Computed values

With DFT (r2SCAN), we obtain for LiCuBr2 (space group I-42d, No. 122) a density of states effective mass for electrons of 0.33 m0, a 300 K effective density of conduction-band states NC of 4.8e+18 cm⁻³, an E_CB2 − E_CB1 of 1.48 eV, a hole mass of 3.5 m0, a DOS effective mass m*_DOS (holes) of 3.7 m0 and a valence-band effective DOS at 300 K of 1.8e+20 cm⁻³.

Calculations on MgPd5 (space group C2/m) with DFT (r2SCAN) yield an elastic constant C11 of 237 GPa, an elastic constant C12 of 126 GPa, an elastic constant C13 of 110 GPa, an elastic constant C22 of 237 GPa, an elastic constant C23 of 108 GPa and an elastic constant C33 of 255 GPa.

Calculations on K2MoCl4F2 (space group P-1, No. 2) with r2SCAN+U yield an atomic volume of 23.2 Å3/atom.

With DFT (r2SCAN), we obtain for Y2PdGeSi (space group C2/m, No. 12) a resistivity–mean free path product along the worst axis of 41.7 ×10⁻¹⁶ Ω m² and a spin polarisation of the current of 7 %.

With DFT (r2SCAN), we obtain for SrZn4Ge3 (space group P4/mmm, No. 123) (remark: metallic, and in good metals electrons carry most of the heat) a K/G of 2.12, a longitudinal wave speed cL of 4.24 km/s, a vt of 2.28 km/s, a Debye velocity of 2.55 km/s, a Debye temperature of 283 K and a minimum lattice thermal conductivity of 0.68 W/(m·K).

With r2SCAN+U shifted to the HSE06 gap, we obtain for Ra2LuMoO6 (space group Immm) a RI at 589 nm (along a) of 2.43, a refractive index at 589 nm for light polarized along b of 2.37 and a RI at 589 nm (along c) of 2.43.

With r2SCAN+rVV10, we obtain for CsMo6Te7 (space group R-3, No. 148) a D(EF) with spin-orbit interaction of 0.29 per eV per atom.

With DFT (r2SCAN), we obtain for NiPd4Zn5 (space group P4/mmm, No. 123) a number of 3d electrons per nickel atom in filled states of 9.1, an occupied Ni 3d band center relative to the Fermi level of -1.70 eV, a number of 4d electrons per palladium atom in filled states of 9.6, an occupied Pd 4d band center relative to the Fermi level of -3.45 eV, a number of 3d electrons per zinc atom in filled states of 10 and an occupied Zn 3d band center relative to the Fermi level of -7.53 eV.